Simulation summary

Eu3CmV4O16 (C222, no. 21) by DFT-r2SCAN => effective valence band density of states (300 K) 7.8e+20 per cm³, VB1–VB2 splitting in the spin channel of the VBM 0.00 eV, energy offset to the valence-band maximum of the other spin channel 0.72 eV
C4H12CuN10O2 (P2_1/c, no. 14) by r2SCAN+rVV10 => ⟨q_Bader⟩(Cu) 1.14 e, ⟨q_Bader⟩(C) 0.71 e, ⟨q_Bader⟩(O) -1.26 e, ⟨q_Bader⟩(N) -0.60 e, ⟨q_Bader⟩(H) 0.38 e
MnFeSn4 (I4/mcm) by DFT-r2SCAN => EFG Vzz (Mn) -4.53 ×10²¹ V/m², manganese electric field gradient (EFG) asymmetry parameter 0.22, modulus of the manganese nuclear quadrupole coupling e²Qq/h 36.2 MHz, highest NQR transition frequency for Mn 10.7 MHz, EFG Vzz (Fe) -1.74 ×10²¹ V/m², iron electric field gradient (EFG) asymmetry parameter 0.90
Sn2ZnMgSr (P4/nmm, no. 129) by DFT-r2SCAN => interband ε2 at 0.5 eV 16, interband ε2 at 0.75 eV 11, interband ε2 at 1 eV 8.9, interband ε2 at 1.25 eV 8.7, interband ε2 at 1.5 eV 13, interband ε2 at 2 eV 19
GdBrF2 (R-3m, no. 166) by r2SCAN+rVV10 => 2p orbital population per F atom (occupied states) 5.5, centroid of the occupied F 2p PDOS (E_VBM = 0) -4.38 eV
AuCuNi2N (P4/mmm, no. 123) by DFT-r2SCAN => real dielectric function ε1(633 nm) 7.3, imaginary part of the dielectric constant at a wavelength of 633 nm 18
ThSi2 (P6/mmm) by DFT-r2SCAN => interband ε2 at 3 eV 8.7, interband ε2 at 5 eV 10
MnZr6Te2 (P-62m, no. 189) by DFT-r2SCAN => log-log slope of magnetic moment versus volume 2.08, bulk modulus 108 GPa
RhSr3Sb3 (C2/m, no. 12) by r2SCAN+rVV10 => 4d orbital population per Rh atom (occupied states) 8.6, Rh 4d-band center vs. EF (occupied states) -2.22 eV, 5s orbital population per Sb atom (occupied states) 1.7, Sb 5s-band center vs. EF (occupied states) -9.12 eV, 5p orbital population per Sb atom (occupied states) 4.2, Sb 5p-band center vs. EF (occupied states) -2.27 eV
GaAu2BaGe (P4/nmm, no. 129) by DFT-r2SCAN => 4p orbital population per Ga atom (occupied states) 2.4, Ga 4p-band center vs. EF (occupied states) -2.95 eV, 4s orbital population per Ge atom (occupied states) 1.7, Ge 4s-band center vs. EF (occupied states) -8.36 eV, 4p orbital population per Ge atom (occupied states) 3.3, Ge 4p-band center vs. EF (occupied states) -2.88 eV
Pd9Hf2Te (P4/mmm, no. 123) by DFT-r2SCAN => B0 160 GPa
FeV11B8 (P2/m, no. 10) by DFT-r2SCAN => magnetic moment at the Fe site 2.19 μB
Pd2Y2La (P4/mbm, no. 127) by DFT-r2SCAN => nearest-neighbour spacing d(Pd–Pd) 2.89 Å, Y–Pd nearest-neighbor distance 3.05 Å, La–Pd nearest-neighbor distance 3.09 Å
PtRhCr2 (I-4m2, no. 119) by DFT-r2SCAN => volume 14 A^3/atom
AgAu3Ga (P21/m) by DFT-r2SCAN => orbital-resolved DOS at EF for Ag 4d (eV⁻¹ per Ag atom) 0.053, orbital-resolved DOS at EF for Au 5d (eV⁻¹ per Au atom) 0.097, orbital-resolved DOS at EF for Ga 4s (eV⁻¹ per Ga atom) 0.17, orbital-resolved DOS at EF for Ga 4p (eV⁻¹ per Ga atom) 0.38
Ga4SbAs3 (P-43m) by r2SCAN+rVV10 => Pugh's ductility index (B/G) 1.58, longitudinal sound velocity 4.83 km s⁻¹, speed of sound (transverse waves) 2.83 km s⁻¹, average sound velocity 3.14 km s⁻¹, θD 324 K, minimum lattice contribution to the thermal conductivity 0.70 W/mK
In2TeSe2 (I41md) by r2SCAN+rVV10 => effective mass of holes in the a–b plane 2.0 m_e, hole mass parallel to the c-axis 2.1 m_e
AlTa5B2 (I4/mcm, no. 140) by DFT-r2SCAN => reflectance at 450 nm 46 %, reflectance at 550 nm 49 %, reflectance at 633 nm 51 %, reflectance at 650 nm 51 %
CdMgBaF6 (Imma, no. 74) by DFT-HSE06 => calculated smallest direct band-gap energy Eg,dir 6.65 eV, calculated Eg (with SOC) 6.65 eV
C12H10Br2O3 (P-1) by r2SCAN+rVV10 => C–H nearest-neighbor distance 1.08 Å, C–O nearest-neighbor distance 1.21 Å, nearest-neighbour spacing d(C–C) 1.34 Å, C–Br nearest-neighbor distance 1.88 Å
ScMgNaCl6 (P-31c, no. 163) by DFT-HSE06 => calculated smallest direct band-gap energy Eg,dir 5.58 eV, calculated Eg (with SOC) 5.53 eV
B2 NaCl by DFT-r2SCAN => Na–Cl nearest-neighbor distance 3.00 Å
IrAc2O6 (P2_1/c, no. 14) by DFT-r2SCAN => heat of formation -2.5 eV per atom
Cs2CaPaSe4 (P2/m) by r2SCAN+rVV10 => electron mass 4° off the [101] direction 0.84 m_e, me* along b 1.2 m_e, electron mass 6° off the [10−1] direction 3.2 m_e
SnBiCsBr6 (P312, no. 149) by r2SCAN+rVV10 => 5p orbital population per Cs atom (occupied states) 6.0, centroid of the occupied Cs 5p PDOS (E_VBM = 0) -7.35 eV, 6s orbital population per Bi atom (occupied states) 2.0, centroid of the occupied Bi 6s PDOS (E_VBM = 0) -9.95 eV, 6p orbital population per Bi atom (occupied states) 2.0, 5s orbital population per Sn atom (occupied states) 2.0
RuMnCrSi (F-43m, no. 216) by DFT-r2SCAN => heat of formation -0.4 eV per atom
NbNiIn (I4mm) by DFT-r2SCAN => heat of formation -0.1 eV per atom
SrSb2Te4 (Cmcm, no. 63) by r2SCAN+rVV10 => energy separation between the two highest valence bands 0.12 eV
Ca3Cu3As4O16 (P2_1/c, no. 14) by DFT-HSE06 => largest magnitude of the magnetisation integrated over one Cu-centred atomic sphere 0.76 μB
C17H14O3 (P-1, no. 2) by r2SCAN+rVV10 => convex hull distance ΔE_hull 227 meV atom⁻¹, cohesive energy 5.20 eV per atom, density ρ 1.44 g/cc
Sr2HgO2Br2 (C2/m) by DFT-HSE06 => calculated smallest direct band-gap energy Eg,dir 4.92 eV, calculated Eg (with SOC) 4.52 eV, calculated smallest same-k valence-to-conduction gap with SOC 4.85 eV
TcLiF5 (C2/c, no. 15) by DFT-r2SCAN => modulus of the technetium nuclear quadrupole coupling e²Qq/h 48.5 MHz, highest NQR transition frequency for Tc 8.08 MHz